Calculated properties

| Formula | Space group | System | Method | Result |
|---|---|---|---|---|
| LaPtGa2Al intermetallic | Imm2, no. 44 | - | DFT (r2SCAN) | lattice constant a 4.292 Å; lattice constant b 4.362 Å; lattice constant c 10.71 Å; density 8.290 g/cm³; mean distance to the nearest neighbour 2.634 Å |
| Cd2SnO4 | Pbam | +0.75% uniaxial strain along [001] | DFT (PBEsol) | energy relative to the unstrained cell 0.434 meV/atom; uniaxial stress, positive in tension 1.463 GPa |